We ran r2SCAN+rVV10 on CdAl3SiN5 (P21) and found that its G is 115 GPa and its elastic modulus is 291 GPa.

We ran hybrid DFT (HSE06) on Rb4NaEr2(SeO3)F9 (No. 160) (remark: 4f levels left out) and found that its theoretical minimum vertical gap between the valence and conduction bands is 6.78 eV.

When YInS2 (No. 166) (temperature: 600, bands: hse06, carriers: holes, doping: 19) is calculated with AMSET without the carriers' screening of phonons (r2SCAN's bands fitted to HSE06's, with spin-orbit coupling), the AMSET-calculated hole mobility μh at 600 K is 19 cm² V⁻¹ s⁻¹, the second-best-axis μp at 600 K computed with AMSET is 11 cm² V⁻¹ s⁻¹, the fraction of hole scattering due to polar phonons in the pure crystal at 600 K is 97 %, the polar optical phonon scattering rate of holes in the pure crystal at 600 K is 286.5 per ps, the AMSET carrier mobility at a p-type doping level of 10¹⁹ cm⁻³ and T = 600 K is 18 cm² V⁻¹ s⁻¹ and the hole conductivity σp from AMSET (10¹⁹ holes/cm³, 600 K) is 29 S/cm.

We ran DFT (r2SCAN) on WGe2 (I4/mmm) and found that its magnetic moment is 0.00 μ_B/atom.

We ran r2SCAN+rVV10 on MoSb2O6 (No. 2) and found that its theoretical minimum vertical gap between the valence and conduction bands is 1.62 eV.

When MgGe(BO3)2 (No. 148) is calculated with hybrid DFT (HSE06), the theoretical Eg is 6.66 eV.

We ran DFT (r2SCAN) on BP4O7N3 (No. 9) and found that its G is 61 GPa and its elastic modulus is 136 GPa.

We ran DFT (r2SCAN) on SmY2Ta3O12 (No. 15) and found that its ΔEf is -3.55 eV atom⁻¹.

We ran r2SCANh on Na2InIrS4 (R-3m) and found that its V/N is 19.2 Å3/atom.

When the LiTl2IrO6(10-1) surface (No. 14) is calculated with DFT (r2SCAN), the work function is 5.12 eV.

When the Nb5Ni2B5(001) surface (No. 63) (without spin polarization) is calculated with DFT (r2SCAN), the surface energy is 3.15 J/m2.

We ran DFT (r2SCAN) on BeAl2HfN4 (No. 7) and found that its max. k_t² is 16.1 %, its maximum longitudinal piezoelectric strain coefficient is 15.6 pC/N, its e33,max is 2.36 C/m2, its maximum e31,f is 1.72 C/m2, its maximum longitudinal piezoelectric voltage coefficient is 103.2 mV m/N and its maximum piezoelectric energy-harvesting FOM (e31,f)²/(ε_0ε_r) is 22.6 GPa.

We ran DFT (r2SCAN) on Mg2W3O8 (P63mc) and found that its ρ_calc is 8.42 g/cm³, its energy relative to competing phases is 25 meV atom⁻¹ and its cohesive energy per atom is 6.28 eV atom⁻¹.

When K12Al2O5 (F-43m) is calculated with DFT (r2SCAN) (remark: the magnetic order is undecided), the magnetic moment is 0.00 μ_B/atom.

When ZnTa2O6 (No. 136) is calculated with r2SCANh, the static dielectric constant is 37.8. Measurements on ZnTa2O6 (Pbcn) find a static permittivity of 37.6 (ceramic, microwave frequency).

When the Ir3Sn2Bi(0001) surface (No. 189) is calculated with DFT (r2SCAN), the surface energy is 1.07 J/m2.

When La2FeRhO6 (No. 14) is calculated with r2SCAN+U, the magnetic moment is 0.00 μ_B/atom.

We ran hybrid DFT (HSE06) on ZnGaGeN3 (No. 4) (temperature: 300) and found that its lattice thermal conductivity along the c axis at 300 K (BTE, HSE06) is 76.72 W/mK.

We ran r2SCAN with independent particles and G0W0's gap, at 230 nm on Zr4O7(O2) (No. 1) and found that its birefringence at 230 nm (if below the direct band gap) is 0.118 and its refractive index n at 230 nm (below the direct band gap) is 2.52.

We ran DFT (r2SCAN) on the Cs5SiBiAs2(10-1) surface (No. 11) (remark: perhaps lowered by a distortion) and found that its surface energy is 0.14 J/m2.

We ran HSE06, with r2SCAN's spin-orbit correction on SrLaGaSnO6 (Pc) (wavelength: 193, thickness: 2000, diameter: 50, bias: 3, gap: HSE06, bands: semilocal) and found that its theoretical bandgap of the photodiode absorber is 4.42 eV.

We ran hybrid DFT (HSE06) on Pt4Ge3Sb2Te3 (No. 2) (remark: without spin-orbit coupling) and found that its theoretical Eg is 0.00 eV.

When MgZn4InAlO8 (No. 14) is calculated with DFT (r2SCAN), the electron density-of-states effective mass is 0.31 mₑ, the hole density-of-states effective mass is 4.00 mₑ, the closest approach in energy of the next band to the lowest conduction band in the vicinity of the CBM is 0.76 eV, the m*e along the lightest axis is 0.27 mₑ, the effective electron mass mn* in the direction of largest mass is 0.49 mₑ and the energy separation between the CBM and the opposite-spin conduction band edge is 0.00 eV.

When O3-NaVS2 (R-3m) is calculated with hybrid DFT (HSE06), the theoretical Eg is 1.33 eV.

We ran Boltzmann equation in PET-MAD, on a structure that the potential relaxed and DFT didn't on PdGe2O6 (No. 162) (temperature: 300) and found that its mean lattice thermal conductivity κL at 300 K (BTE, machine learning potential) is 33.24 W/mK, its lattice thermal conductivity along the most conductive direction at 300 K from the Boltzmann transport equation with a machine-learned potential is 34.02 W/mK, its lattice contribution to the thermal conductivity at 300 K, minimized over direction (Boltzmann equation, ML interatomic potential) is 32.84 W/mK, its lattice thermal conductivity anisotropy ratio κ_max/κ_min at 300 K (BTE, machine-learned potential) is 1.04, its κL,avg (300 K, isotopically pure, BTE, MLIP) is 34.90 W/mK and its mode-averaged relative phonon linewidth ⟨Γ/ω⟩ (MLFF + BTE, 300 K) is 0.81 %.

We ran DFT (r2SCAN) on Co4Mn19S14 (P-4m2) and found that its B0 is 67 GPa.

We ran DFT (r2SCAN) on the m-ZrO2(11-1) surface and found that its surface energy is 1.16 J/m2. In the lab, ZrO2 (monoclinic, P21/c) shows a mean surface energy of 1.9 J/m² (surface enthalpy, derived from calorimetric data).

We ran r2SCANh on CaHgO2 (R-3m) and found that its theoretical Eg is 3.70 eV.

We ran r2SCAN+U on Fe2VF6 (P42/mnm) and found that its max. atomic moment is 3.46 μB, its magnetisation μ0M is 0.00 T and its energy of the lowest non-ferromagnetic order relative to the ferromagnetic state is -19 meV per magnetic atom.

When NiZnGa (Cmcm) is calculated with DFT (r2SCAN), the V/N is 12.8 Å3/atom.

When TiVC2 (No. 59) is calculated with DFT (r2SCAN), the V/N is 9.5 Å3/atom.

We ran DFT (r2SCAN) on NbNi2Zn (No. 59) and found that its V/N is 12.9 Å3/atom.